Compound & System & Functional & Remark & E$_{seg}$ relative to the same defect in bulk TiSi$_2$ (negative = bound) [eV] \\
\hline
diffusion of the pair of substitutional Mo and a vacancy on Si sites along the (131) twin boundary in C54 TiSi2 & with a the shortest axis and c the longest & RPBE & not checked against measurements & -1.68 \\